We ran r2SCAN-D4/SMD//B3LYP-D4 with no outer waters on the aqueous half-reaction [RuO3(OH)(H2O)]⁻ + H2O + 2 H⁺ + 2 e⁻ ⇌ [Ru(OH)5(H2O)]⁻ (remark: the same calculation in ωB97M-V/SMD missed its lab check; the method's mean absolute error on like measurements is 0.26 V) and found that its standard reduction potential vs SHE is 0.54 V.
When the gas-phase dissociative electron attachment e⁻ + TiBr4 → TiBr3⁻ + Br is calculated with ωB97M-V//ωB97X-D3(BJ) (remark: not checked against measurements; unsure, as CCSD(T) disagrees), the thermochemical threshold energy at 0 K is 0.39 eV.
We ran ωB97M-V//ωB97X-D3(BJ) on the gas-phase ion-pair formation e⁻ + AlCl2(NEtMe) → AlCl2⁻ + NEtMe⁺ (rearranged) + e⁻ (remark: not checked against measurements) and found that its thermochemical threshold energy at 0 K is 6.78 eV.
When an O atom (neighbours Ga at 1.85 Å (which has 4 O), Ga at 1.86 Å (4 O), In at 2.16 Å (5 O)) in indium gallium oxide (amorphous, 1 In per 5 Ga) (defect-free quenched configuration #2) is calculated with LAK ΔSCF on r2SCAN geometries (remark: not checked against measurements; a learned potential made the glass), the core-level O 1s binding-energy shift (relative to its element's mean in the defect-free film) is 0.09 eV.
We ran r2SCAN+rVV10 on Hf(OEt)4 adsorbed on Ru(0001), with a quarter layer of O in hcp hollows (2×2) (molecularly adsorbed at 0.57 per nm²) and found that its deformation energy of the surface is 0.37 eV, its deformation energy of the adsorbate is 1.86 eV, its interaction energy of the deformed adsorbate and surface is -5.47 eV and its nonlocal dispersion term of the adsorption energy is -1.36 eV.
We ran LAK on interstitial O in a stack of amorphous ZrO2 between TiN(001) electrodes with 5.2 more O per nm² (1.9 Å from the electrode's outer plane at interface 1, 8.6×10¹³ per cm²) (remark: one site in one model; only its sign was checked against measurements) and found that its shift of the electron barrier (positive if the effective work function rises) is 0.08 eV.
We ran rev-vdW-DF2//r2SCAN+rVV10 on the reaction Mg(C5H5)2(g) + H* → MgC5H5* + C5H6(g) (exchange with a surface group; the molecule's C atom bonds to the surface group's H atom, and the rest of the molecule stays on the surface) at a surface N atom on H-covered GaN(000-1) (H on three top atoms in four, 1.05 nm² cell) (remark: not checked against measurements) and found that its adsorption energy before reaction (negative if bound) is -0.76 eV, its reaction energy (from the separated reactants to the separated products) is -0.02 eV and its reaction energy (from the separated reactants to the adsorbed products, before desorption) is 0.35 eV.
When gaseous HfCpMe3 (name: (cyclopentadienyl)trimethylhafnium) is calculated with binary-encounter-Bethe (BEB) theory on Hartree-Fock orbitals with an ωB97M-V threshold (remark: not checked against measurements; Hartree-Fock's electronic state may differ from DFT's), the total electron-impact ionization cross section at 10 eV is 0.337 Å², the total electron-impact ionization cross section at 12 eV is 1.64 Å², the total electron-impact ionization cross section at 15 eV is 3.99 Å², the total electron-impact ionization cross section at 20 eV is 9.41 Å², the total electron-impact ionization cross section at 30 eV is 17.0 Å² and the total electron-impact ionization cross section at 50 eV is 23.0 Å².
When an N dangling bond (backed by three Ga) near the interface of Al2O3 on GaN(0001) (1.1 Å into the GaN from interface 2, the N face, (000-1), of GaN against Al2O3, total charge 0, reaction: N-H + H′2 → N-H′ + HH′) is calculated with HSE06 hybrid DFT (remark: one path at one site in one model; not checked against measurements), the forward barrier is 1.86 eV, the reverse barrier is 1.86 eV and the reaction energy (final less initial state) is 0.00 eV.
We ran rev-vdW-DF2 on C2H2 adsorbed on Al-terminated θ-CuAl2(001) precovered with 13.7 O per nm² (1.46 nm² cell) (remark: the surface itself rearranges; the layer rearranges into a lower form than its reference; an adsorbed state may be short-lived; the layer has a lower arrangement that the search missed; may include a further rebuilding of the surface) and found that its net Bader charge on the adsorbate is -1.52 e, its work function change on adsorption is -0.27 eV and its highest harmonic wavenumber of the adsorbate is 2973 cm-1.
We ran CCSD(T)//ωB97X-D3(BJ) on the gas-phase dissociative ionization e⁻ + OEt → MeCHO + H⁺ + 2 e⁻ (parent molecule: ethoxyl radical) (remark: not checked against measurements; a structure keeps a stray imaginary mode) and found that its thermochemical threshold energy at 0 K is 14.24 eV.
We ran B2GP-PLYP-D3(BJ)//ωB97X-D3(BJ) on gaseous Al(O2CH)3 (name: tris(formato)aluminium) (remark: not checked against measurements) and found that its adiabatic ionization energy (the cation is rearranged) is 10.41 eV.
When the gas-phase dissociative ionization e⁻ + tBuCHO → (CH3)2CCHO + CH3⁺ + 2 e⁻ (parent molecule: 2,2-dimethylpropanal) is calculated with CCSD(T)//ωB97X-D3(BJ), the thermochemical threshold energy at 0 K is 13.05 eV.
We ran PBE0-D3(BJ)//ωB97X-D3(BJ) on the Cl⁻ + MoFCl₄⁺ ion-pair channel of gas-phase MoFCl₅ under electron impact (remark: not checked against measurements) and found that its thermochemical threshold energy at 0 K is 7.11 eV.
We ran LC-ωPBE-D3(BJ)/SMD//B3LYP-D4 on the aqueous reaction HF + H14OSi9 (SMILES O[Si]12[SiH2][SiH]3[SiH2][SiH]([SiH2][SiH]1[SiH2]3)[SiH2]2) → H15FOSi9 (SMILES O[Si]1(F)[SiH2][SiH]2[SiH2][SiH2][SiH2][SiH]([SiH2]2)[SiH2]1) (undissociated solutes at 1 mol L⁻¹ in pure water, no explicit solvent molecules) (remark: checked against only a few measurements; the continuum hydrates HF too weakly) and found that its Gibbs energy of reaction at 25 °C is -94.4 kJ/mol.
When a vacancy–H defect pair (Va_O–Hᵢ) in sinoite (Si₂N₂O) (charge +1, Cs symmetry, local vibrational mode: the highest of 2) is calculated with r2SCAN meta-GGA (remark: the H fills the vacancy), the share of the mode's kinetic energy (on the defect's H) is 0.92.
We ran transition-state theory on HSE06-D3(BJ)//r2SCAN+rVV10 on the reaction O-H* + Ru(tmm)(CO)3 → O-Ru(CO)3(tmm·H)* (Ru(tmm)(CO)3 = tricarbonyl(trimethylenemethane)ruthenium) on β-Si₃N₄(0001) surface with OH and NH densities of 6.0 and 6.0 nm⁻², respectively (A = 1.50 nm², P = 10 Pa) (remark: r2SCAN+rVV10 missed its lab check on sticking probabilities; a lower path may exist; the slab has a lower form) and found that its Arrhenius activation energy of the reaction from the adsorbed state (250 °C) is 1.34 eV, its log10 of the rate constant of the reaction from the adsorbed state in s⁻¹ (250 °C) is -0.3, its log10 of the reverse rate constant in s⁻¹ (250 °C) is 1.6 and its log10 of the forward rate per site in s⁻¹, ignoring the reverse reaction (250 °C) is -8.4.
When Fe (space group No. 229) ((112)[-1-11] shear loading, all other σ_ij = 0) is calculated with DFT (PBEsol), the strain normal to the plane (at 1.4% shear strain) is 0.2 %, the strain normal to the plane (at 3.5% shear strain) is 0.5 %, the strain normal to the plane (at 7% shear strain) is 1.1 %, the strain normal to the plane (at 10.5% shear strain) is 1.7 %, the strain normal to the plane (at 14% shear strain) is 2.5 % and the strain normal to the plane (at 17.5% shear strain) is 3.2 %.
When B on Si's site next to O on C's site in 4H-SiC (space group P63mc) (4H polytype, charge 0, spin 1/2, on the hexagonal site of C and the quasi-cubic site of Si, about Cs symmetry, nucleus: O with 3 Si at 1.83 to 1.85 Å, part of the defect, 2.79 Å from the atom with the most spin) is calculated with r2SCAN on HSE06 geometries (remark: in a test radical the isotropic part was over 25% off the all-electron value), the isotropic ¹⁷O hyperfine coupling a is -89.2 MHz and the axial ¹⁷O hyperfine coupling b (A∥ = a + 2b) is -1.39 MHz.
We ran scalar-relativistic Hartree-Fock on a neutral In atom interacting with a neutral Tl atom in vacuum (lowest state found, referenced to the free atoms) (remark: not checked against measurements; lacks spin-orbit coupling, which matters here) and found that its interaction energy (1.2 Å apart) is 148.9 eV, its interaction energy (1.3 Å apart) is 97.19 eV, its interaction energy (1.4 Å apart) is 63.56 eV, its interaction energy (1.5 Å apart) is 41.84 eV, its interaction energy (1.6 Å apart) is 27.70 eV and its interaction energy (1.8 Å apart) is 12.22 eV.
When an O atom (of a hydroxyl; neighbours Zn at 2.04 Å (which has 4 O), In at 2.29 Å (6 O), In at 2.45 Å (6 O); H at 0.986 Å; 0.99 Å from the defect) at interstitial H (charge -1; as a hydroxyl; nearest metals Zn at 2.4 Å, Ga at 2.7 Å, In at 2.8 Å, In at 2.9 Å and Zn at 3.3 Å) in InGaZnO₄ in the amorphous phase is calculated with HSE06 ΔSCF on r2SCAN geometries (remark: a learned potential made the glass; metals trap two of the electrons, and in HSE06 such forms are almost never as stable as charge +1; includes a lasting rearrangement of the glass; without the cell's charged background, about 0.2 eV higher per unit of positive charge), the core-level O 1s binding-energy shift (relative to its element's mean in the defect-free film) is 0.78 eV.
We ran B2GP-PLYP-D3(BJ)//ωB97X-D3(BJ) on the gas-phase ion-pair formation e⁻ + GeH2(iPr) → GeH(iPr)⁺ + H⁻ + e⁻ (remark: not checked against measurements) and found that its thermochemical threshold energy at 0 K is 9.74 eV.
We ran transition-state theory on HSE06-D3(BJ)//r2SCAN+rVV10 on the reaction MoOF4 → MoOF3* + F* at a full inhibitor layer of bis(dimethylamino)dimethylsilane (bound by SiMe2(NMe2)2 + H* → SiC4H12N* + C2H7N; 2.1 per nm²) on a-SiO₂ with a surface OH coverage of 4.1 per nm² (A = 1.45 nm², P = 10 Pa) (remark: not checked against measurements; a product has no bond to the surface, and might desorb; from a constrained structure, not a true saddle; one patch of a glass that a learned potential made; the product can fall back, so it assumes a further step that takes 1 s; the slab has a lower form; with estimated vibrations) and found that its log10 of the net rate per site in s⁻¹, ignoring competing reactions (250 °C) is -8.6, its log10 of the net rate per site in s⁻¹, ignoring competing reactions (400 °C) is -8.1 and its log10 of the net rate per site in s⁻¹, ignoring competing reactions (550 °C) is -9.2.
We ran r2SCAN+rVV10 on the reaction N-H* + HfCpCl3 → N-Hf(C5H5)Cl2* + HCl (HfCpCl3 = trichloro(cyclopentadienyl)hafnium) on AlN(0001) slab in which three of every four top aluminum atoms carry NH₂ and the fourth carries NH₃ (supercell area of 1.00 nm²) (remark: this method missed its lab check on barriers; the polar slab has an unscreened field) and found that its activation barrier (from the adsorbed state) is 1.02 eV and its transition-state energy (relative to the separated reactants) is 0.37 eV.
When a bilayer of WSSe (S-W-Se from the bottom) on WSSe (Se-W-S from the bottom) midway between AbA BaB and AbA CbC stacking (atomic planes listed from the bottom, A/B/C for anions and a/b/c for cations) is calculated with rev-vdW-DF2 (remark: not checked against measurements; sensitive to the choice of valence shells), the energy relative to AbA BaB stacking is 19.71 meV per unit cell and the interlayer spacing between the facing atomic planes is 3.150 Å.
We ran HSE06 hybrid DFT on a Na–vacancy defect pair (Na_Mg–Va_Mg) in magnesium oxide MgO (lowest-energy structure on the migration pathway) (remark: the pair may not be bound; a rival form or path lies close; not checked against measurements) and found that its lowest principal value of the elastic dipole (positive if it expands the crystal) (charge -3, Fermi level at the valence band top) is 13.5 eV, its middle principal value of the elastic dipole (positive if it expands the crystal) (charge -3, Fermi level at the valence band top) is 13.7 eV and its highest principal value of the elastic dipole (positive if it expands the crystal) (charge -3, Fermi level at the valence band top) is 15.7 eV.
When the band of the bend of GeH bonded to three Si (mixed with the bend of GeH bonded to Ge and two Si; 2 modes per cell) at the reacting site before the step Si-H* + MoO2Cl2 → Si-MoO2Cl* + HCl on hydrogen-covered (100) face of Si₀.₅Ge₀.₅ (2×1 phase, one H bound to each dimer atom) (simulation cell of 1.2 nm²) is calculated with rev-vdW-DF2 (remark: not checked against measurements; one random arrangement of the alloy), the infrared intensity (per cell, field normal to the surface) is 0.3 km/mol.
When the gas-phase reaction Pt(MeCp)(CH3)3 → Pt(CH3)2 + cyclo[C(CH3)CH(CH3)CHCHCH] is calculated with PBE0-D3(BJ) (remark: not checked against measurements), the reaction enthalpy at 298 K is 142.5 kJ/mol and the reaction entropy at 298 K and 1 bar is 184 J/(mol K).
When Ba replacing Zr (Ba_Zr) in t-ZrO₂ is calculated with DD-RSH-CAM (remark: a further charge may be stable), the highest stable charge is 0.00 e and the lowest stable charge is -2 e.
We ran rev-vdW-DF2 on the dissociation of adsorbed MoNF₂ into adsorbed MoF₂ and N on Mo/N-terminated β-Mo₂N(001) (remark: this method puts whole depositions too far uphill) and found that its reaction energy (each species adsorbed separately) is -0.02 eV.
When scission of chemisorbed Mo(OH) into adsorbed Mo and adsorbed OH on tetragonal MoSi₂(112) terminated by Si is calculated with r2SCAN+rVV10//rev-vdW-DF2 (remark: this method puts whole depositions too far uphill), the reaction energy (each species adsorbed separately) is 0.13 eV.
When gaseous Co(CO)4⁺ (triplet, cation of: tetracarbonylcobalt) is calculated with r2SCAN-D4//ωB97X-D3(BJ) (remark: a ground state's spin is unsure), the electronic energy of the singlet relative to the triplet is 0.02 eV.